TiNbSi2 (Immm, orthorhombic) by DFT (PBE) → density of states within about 0.4 eV of the Fermi level 0.520 states/eV per atom
MgB2Si2 (P21/c), neutral Si vacancy, 30-atom cell by DFT (PBE) → density of states within about 0.4 eV of the Fermi level 0.299 states/eV per atom
GaAl2AsSb2 (Cm), neutral Ga-on-Sb antisite, 30-atom cell, from the pure elements by DFT (r2SCAN) → defect formation energy 2.08 eV
half-Heusler ScNiSb (F-43m), Pb substituting for Sb, 1 in 8 by PET-OMat-S (machine-learned potential) → substitution energy 1.32 eV
MgPbO2 (P4mm, tetragonal) by DFT (LDA) → energy of formation -1.89 eV/atom
zinc-blende GaBi, (110) surface plane, 6.7 Å thick film by PET-MAD-S 1.6 (machine-learned potential) → surface energy 0.41 J/m2
anatase (TiO2), neutral point defect Vac_O, 30-atom cell, O-rich growth conditions by MACE-MPA-0+D3(BJ) (machine-learned potential) → defect formation energy 5.03 eV
chalcopyrite In0.5Ga0.5P, (110) surface plane, 6.0 Å thick film by DFT (PBE) → electron affinity 4.70 eV
MnNi3Ti2O8 (R-3m, rhombohedral) by DFT (PBEsol) → density of states within about 0.4 eV of the Fermi level 0.371 states/eV per atom, spin polarisation near the Fermi level -17.21 %, largest spin moment on one atom 4.133 μB, energy of mixing from Ni2TiO4 and Mn2TiO4 in the Fd-3m structure -3.553 meV/atom
NbW2ReS8 (Pmm2, orthorhombic), point defect Ta_W (site 2 of 2), 1 of 4 replaced by r2SCAN+rVV10 → density of states within about 0.4 eV of the Fermi level 0.355 states/eV per atom
WMo5 (C2/m, monoclinic) by EAM (force field) → volume 15.7 Å³/atom
Rh2O3 (R-3c, rhombohedral), (0001) surface plane, 6.9 Å thick film by optB88-vdW (remark: doubtful: it includes the strain energy of another functional's geometry) → surface energy 1.65 J/m2
C15 ZrMo2 by DFT (PBE) → lattice constant a 7.607 Å; vs experiment: a = 7.591 Å (Laves)
BiSbSeTe2 (C2/m, monoclinic), freestanding sheet, 1 layer thick by PBE+D3 → mean electron mass 0.10 m_e
ordered In0.4Ga0.6Sb (Cm, monoclinic), neutral point defect Ga_i, 30-site supercell by DFT (PBEsol) (remark: doubtful: it relaxed to a cell whose proportions differ from the given one's by over 8%) → density of states within about 0.4 eV of the Fermi level 0.206 states/eV per atom
SnSi2Ge3 (I-4m2, tetragonal) by DFT (PBEsol) → lowest optical phonon at the zone centre (negative if imaginary) 59.08 cm⁻¹
Y2PtPdBi2 (R3m, rhombohedral), (11-20) surface plane, 9.4 Å thick film by DFT (PBE) → work function 3.25 eV
Cr2Br3Cl3, sheet by DFT (PBE) → largest spin moment on one atom 3.138 μB
CuInSSe (R3m, rhombohedral), (11-20) surface plane, 8.0 Å thick film by PET-MAD-S 1.6 (machine-learned potential) → surface energy 0.40 J/m2
Pb2SnS3 (P21/m), (010) surface, 6.3 Å film by DFT (PBE) → theoretical smallest direct gap 0.821 eV
pyrite-type PdSb2, (001) surface plane, 9.7 Å thick film by rev-vdW-DF2 → theoretical band gap 0.00 eV; vs experiment: bulk PdSb2 (Pa-3): band gap 0 eV (a metal, no gap)
In3NPSb (P3m1, trigonal), (11-20) surface plane, 4.0 Å thick film by DFT (r2SCAN) → electron affinity 3.68 eV
TiTaN (Cmmm, orthorhombic), (100) surface plane, 14.0 Å thick film by DFT (PBE) → mean distance to the nearest neighbour 2.085 Å, distance between the film's outermost nuclei 13.10 Å, shortest distance between two atoms 2.010 Å
ordered CdS0.5Se0.5 (P-4m2, tetragonal), point defect P_Se, 1 of 8 replaced by DFT (r2SCAN) → lattice constant a 4.230 Å, lattice constant c 6.002 Å, mean distance from the doped site to its 4 nearest neighbours 2.501 Å, change in volume per atom -0.810 %
ScAl3N4 (Pm-3m), O substituting for N (next to 6 Al), 6.25% O by DFT (PBE) (remark: doubtful: the moment doesn't fit the electron count, so bands are partly filled on this k-mesh) → net spin moment of the cell 0.518 μB, largest spin moment on one atom 0.046 μB
wurtzite ZnS (P6_3mc, hexagonal), (10-10) surface plane, 13.1 Å thick film by DFT (PBEsol) → ionization energy 5.97 eV; vs experiment: ZnS (phase not stated): ionisation energy 7.5 eV
Cd2Mg2S3Te (Pm) by PET-MAD-S 1.6 (machine-learned potential) → bulk modulus 52 GPa
anatase HfO2, (110) surface plane, 7.0 Å thick film by DFT (LDA) → ionization energy 6.22 eV
ordered FeGe0.5Si0.5 (Pmn2_1, orthorhombic), (010) surface plane, 5.5 Å thick film by DFT (PBEsol) → net moment 0.97 μB/atom
GeSb2Se2Te2 (R-3m, rhombohedral), (0001) surface plane, 13.0 Å thick film by DFT (PBEsol) → surface energy 0.27 J/m2
W2Ag (P-3m1), (11-20) surface, 4.6 Å film by DFT (PBE) → density of states within about 0.2 eV of the Fermi level 0.965 states/eV per atom
C54 TiSi2 (Fddd, orthorhombic), (001) surface plane, 10.6 Å thick film by DFT (PBEsol) → work function 3.75 eV; vs experiment: TiSi2 (Fddd): work function 4.1 eV